Simulation summary

SrFeO6I (P312) / HSE (remark: not the ground state; doubtful) / harmonic mean of the directional hole effective masses 4.335 m0
SrCuTaS4 (P21/m) / BLYP+U (remark: doubtful) / harmonic mean of the directional hole effective masses 2.404 m0
Ca4SiGeO8 (Cmmm) / HLE17 (remark: doubtful) / harmonic mean of the directional hole effective masses 1.562 m0
FeWO4Cl (P4/nmm), sheet, 1 layer / vdW-DF-cx (remark: not the ground state) / harmonic mean of the directional hole effective masses 3.500 m0 / largest atomic spin magnetic moment 3.916 μ_B
Rb2PdBr3I (Amm2) / r²SCAN (remark: doubtful) / harmonic mean of the directional hole effective masses 2.414 m0
Lu6IrO12 (R-3) / r²SCAN / harmonic mean of the directional hole effective masses 2.745 m0 / VRH shear modulus G 74.12 GPa / Young's modulus (Voigt–Reuss–Hill average) 193.3 GPa / single-crystal elastic constant C11 257.7 GPa / single-crystal elastic constant C12 134.3 GPa / single-crystal elastic constant C13 105.2 GPa
Sn2SiSeS3 (Cm) / r²SCAN / harmonic mean of the directional hole effective masses 0.292 m0
CuAg3Cd2Si2Te8 (C2) / r²SCAN / harmonic mean of the directional hole effective masses 0.206 m0 / mixing enthalpy with respect to I-42m Cu2CdSiTe4 and I-42m Ag2CdSiTe4 3.219 meV/atom
Ag2SiAs2 (I-42d) / r²SCAN+D3(BJ)-ATM / harmonic mean of the directional hole effective masses 0.099 m0
ScBiSb2S6 (Cm) / r²SCAN / harmonic mean of the directional hole effective masses 0.417 m0
Y2LuScO6 (P21/c) / GGA-PBEsol (remark: doubtful) / harmonic mean of the directional hole effective masses 1.182 m0
BeCdSnSiP4 (I-4) / LDA / harmonic mean of the directional hole effective masses 0.229 m0
ScMoO4F (C2/m) / HISS (remark: doubtful) / harmonic mean of the directional hole effective masses 3.691 m0
Ba4SrTa4O15 (P-3m1) / r²SCAN / harmonic mean of the directional hole effective masses 1.511 m0
Mn2SnS6 (C2/m) / r²SCAN+rVV10 / harmonic mean of the directional hole effective masses 0.944 m0 / largest atomic spin magnetic moment 3.160 μ_B
ZnPS3 (P-1), sheet, 1 layer / r²SCAN+D3(BJ) (remark: doubtful) / harmonic mean of the directional hole effective masses 0.774 m0